Calculated properties

Ga₂AlP₂As [P3m1], (11-20) surface plane, 5.9 Å thick by r2SCAN (remark: doubtful: it includes the strain energy of another functional's geometry) => surface energy 0.93 J/m2
Heusler ScCu₂In, (110) surface plane, 9.1 Å thick by WC (remark: doubtful: it includes the strain energy of another functional's geometry) => surface energy 1.65 J/m2
Au₃In [Pmmn], (100) surface plane, 4.7 Å thick by LDA => surface energy 0.92 J/m2
hcp nickel, (10-10) surface plane, 16.9 Å thick by PBEsol => surface energy 2.34 J/m2; vs experiment: Ni (Fm-3m): mean surface energy 1.81 J/m² (at the melting point)
TiVMnCo [P4mm], (110) surface plane, 8.3 Å thick by PET-OMat-S (machine-learned potential) => surface energy 2.29 J/m2
AlGaP₂ [Pmmn], (001) surface plane, 14.4 Å thick by PBEsol => surface energy 0.69 J/m2
α-lithium gallate, (11-20) surface plane, 5.8 Å thick by PBE (remark: doubtful: it includes the strain energy of another functional's geometry) => surface energy 1.46 J/m2
TiV₃Al₂C₂ [P3m1], (11-20) surface plane, 7.3 Å thick by PET-OMat-S (machine-learned potential) => surface energy 2.67 J/m2
Ba3NBi [P63/mmc], (10-10) surface, 13.5 Å film by PET-MAD-S 1.6 (machine-learned potential) => surface energy 0.42 J/m2
CdZnO2 [R3m], (11-20) surface, 6.7 Å film by PET-OMat-S (machine-learned potential) => surface energy 0.64 J/m2
Zr₂CN [R-3m], (10-10) surface plane, 5.7 Å thick by PBE => surface energy 3.11 J/m2
CuAu₂ [C2/c], (001) surface plane, 4.6 Å thick by EAM (force field) (remark: doubtful) => surface energy 1.30 J/m2